Zn3AsIBr2 [Pm]
functional: r²SCAN+rVV10 shifted to the HSE06 gap
refractive index at 589 nm (at 7° from a): 2.31
refractive index at 589 nm (nearly perpendicular to the ab plane): 2.40
refractive index at 589 nm (along b): 2.42

SrVB₂O₆ [P1̄, no. 2]
functional: r²SCAN+U shifted to the HSE06 gap
refractive index at 589 nm (at 40° from c): 1.81
refractive index at 589 nm (at 50° from c): 1.95
refractive index at 589 nm (at 31° from b): 2.07

C10H14F3NO3S [P21]
functional: r²SCAN+rVV10 shifted to the HSE06 gap
refractive index at 589 nm (at 37° from a): 1.57
refractive index at 589 nm (along b): 1.58
refractive index at 589 nm (at 16° from c): 1.70

SrB2Se4 [P21/c]
functional: r²SCAN shifted to the HSE06 gap
refractive index at 589 nm (at 54° from a): 2.43
refractive index at 589 nm (at 34° from c): 2.47
refractive index at 589 nm (along b): 2.51